DD-PBE0 on HSE06 geometries predicts that a Zn–O defect pair (Zn_Si–O_i) in diamond cubic Si in Fd-3m (charge -1, spin 1/2, about Cs symmetry, nucleus: Si with 4 Si at 2.32 to 2.37 Å, 2.32 Å from the atom with the most spin, mean of 2 alike) (remark: the isotropic part lacks core polarization) has a ²⁹Si a_iso of -21.6 MHz and an A_dip(²⁹Si) (A∥ = A_iso + 2A_dip) of -3.00 MHz.
hybrid DFT (HSE06) predicts that a C–Ge defect pair (C_N–Ge_Si) in beta-Si3N4 in P6_3/m (charge 0, spin 1/2, on the N site with 3 Si at a mean 1.73 Å, about Cs symmetry, nucleus: Si with 4 N at 1.72 to 1.75 Å, 3.45 Å from the atom with the most spin, mean of 2 alike) (remark: the isotropic part lacks core polarization) has a ²⁹Si a_iso of 2.48 MHz and an A_dip(²⁹Si) (A∥ = A_iso + 2A_dip) of -0.47 MHz.
r2SCAN on HSE06 geometries gives Fe replacing Si in quartz (SiO2) in P3_221 (charge 0, spin 2, about C2 symmetry, nucleus: Si with 4 O at 1.60 to 1.62 Å, 3.2 Å from the atom with the most spin, mean of 2 alike) (remark: the isotropic part lacks core polarization) a ²⁹Si a_iso of -9.51 MHz and an A_dip(²⁹Si) (A∥ = A_iso + 2A_dip) of -1.04 MHz.
PBEsol on HSE06 geometries predicts that Mn replacing Si in 4H-SiC in P6_3mc (4H polytype, charge -2, spin 5/2, on the hexagonal site of Si, about C3v symmetry, nucleus: Si with 4 C at 1.82 to 1.90 Å, 3.08 Å from the atom with the most spin, mean of 9 alike) (remark: the isotropic part lacks core polarization) has a ²⁹Si a_iso of -6.77 MHz and an A_dip(²⁹Si) (A∥ = A_iso + 2A_dip) of -0.42 MHz.